{"formula": "Ga5InSb6", "sg": "P3m1", "xc": "DFT-PBEsol", "atomic volume [Å^3/atom]": 29.6}
{"formula": "CoGe2", "sg": "I4/mmm", "xc": "DFT-PBEsol", "atomic volume [Å^3/atom]": 13.7}